Calculated properties

Ca3Rh8In in R3m, Pd substituting for Rh (site 2 of 4), site fraction 1/32 / PET-OMAD-S (machine-learned potential) / substitution energy -0.53 eV
YCd2SbO6 in R3, Sn substituting for Sb, site fraction 1/4 / r²SCAN+D3(BJ)-ATM / substitution energy 1.77 eV
Sc2S3 in Fddd, Se substituting for S (site 2 of 2), site fraction 1/24 / PET-OMat-S+D3(BJ) (machine-learned potential) / substitution energy 0.59 eV
In2AlAs3 in Pm, Sn substituting for Al (site 1 of 2), site fraction 1/4 / r²SCAN (remark: doubtful) / substitution energy 1.63 eV
FrTl3I4 in Cmmm, Pb substituting for Tl (site 1 of 2), site fraction 1/12 / r²SCAN / substitution energy 1.68 eV
HfPtAl in P-62c, Ni substituting for Pt (9-fold site), site fraction 1/12 / PBEsol / substitution energy 1.12 eV
InB2P2As in P3m1, Sb substituting for As, site fraction 1/4 / optB88-vdW (remark: doubtful: it includes the strain energy of another functional's geometry) / substitution energy 0.74 eV
Ga4SeS3 in C2/m, In substituting for Ga (site 4 of 4), 1 in 24 / r²SCAN+rVV10 / substitution energy 0.26 eV
CuAl2O4 spinel, Nb substituting for Al, site fraction 1/8 / r²SCAN / substitution energy 0.05 eV
Zr2Si in I4/mcm, Nb substituting for Zr, site fraction 1/16 / mBEEF (remark: doubtful: it includes the strain energy of another functional's geometry) / substitution energy 0.37 eV
breathing pyrochlore CuInCr4S8, As substituting for S (next to 3 Cr and 1 In), site fraction 1/16 / MACE-MPA-0 (machine-learned potential) / substitution energy 1.53 eV
monoclinic Ag2CO3, Ge substituting for C, site fraction 1/6 / LDA (remark: doubtful: it includes the strain energy of another functional's geometry) / substitution energy 0.45 eV
LiBC4N4 in P-43m, Ge substituting for B, site fraction 1/4 / r²SCAN / substitution energy 5.13 eV
Na2Te2O7 in Imma, Zn substituting for Na (site 1 of 2), 1 in 8 / PBEsol / substitution energy 1.24 eV
Mg3In2Ge3N8 in P-4, Zn substituting for Mg (site 1 of 2), 1 in 6 / PET-OMat-S (machine-learned potential) / substitution energy 1.47 eV
HfCo4Ag in F-43m, Cu substituting for Ag, site fraction 1/4 / MACE-MPA-0 (machine-learned potential) / substitution energy -0.16 eV
GaBP2 in P3m1, Si substituting for B (site 2 of 2), site fraction 1/8 / PBEsol+D3(BJ) (remark: doubtful: it includes the strain energy of another functional's geometry) / substitution energy 0.10 eV
Ba2CuO3 in Immm, Mo substituting for Cu, 1 in 5 / PBEsol / substitution energy -1.68 eV
Au4Ag5InSn2 in P3m1, Zn substituting for Sn (site 1 of 2), site fraction 1/8 / WC (remark: doubtful: it includes the strain energy of another functional's geometry) / substitution energy -0.54 eV
In3GaAs4 in Amm2, Ge substituting for In (site 2 of 4), 1 in 12 / PBEsol (remark: doubtful) / substitution energy 0.84 eV
LaPtAuAl5 in Imm2, Lu substituting for La, site fraction 1/4 / r²SCAN / substitution energy 0.98 eV
Ruddlesden–Popper Ba3Sn2O7, Bi substituting for Sn, site fraction 1/4 / HSE06 / substitution energy 3.05 eV
MgMoN2 in P6_3/mmc, Na substituting for Mo, site fraction 1/8 / BEEF-vdW / substitution energy 5.90 eV
Y8GeTe3Se3 in R-3m, I substituting for Te, site fraction 1/6 / LDA (remark: doubtful: it includes the strain energy of another functional's geometry) / substitution energy 0.65 eV
Ca4MgAg in P4/mmm, Au substituting for Ag, site fraction 1/4 / LDA (remark: doubtful: it includes the strain energy of another functional's geometry) / substitution energy -1.09 eV
MnRuNiAl in F-43m, Fe substituting for Ru, site fraction 1/8 / rVV10 / substitution energy 0.24 eV
cristobalite-type GeO2 in P4_12_12, Ti substituting for Ge, site fraction 1/8 / HSE06 (remark: doubtful: it includes the strain energy of another functional's geometry) / substitution energy -4.26 eV
L12 TaRh3 in Pm-3m, V substituting for Ta, 1 in 8 / PET-OMat-S (machine-learned potential) / substitution energy 1.05 eV
LiZrRhSn in F-43m, Ni substituting for Rh, site fraction 1/8 / r²SCAN / substitution energy 1.89 eV
ThSi2-type YSi2 in I4_1/amd, Hf substituting for Y, site fraction 1/10 / rev-vdW-DF2 (remark: doubtful: it includes the strain energy of another functional's geometry) / substitution energy 1.25 eV
D022 VPt3 in I4/mmm, Au substituting for Pt (site 1 of 2), site fraction 1/24 / r²SCAN / substitution energy 0.48 eV
A15 Ta3Sn, Na substituting for Ta, site fraction 1/24 / PET-OMat-S (machine-learned potential) / substitution energy 2.25 eV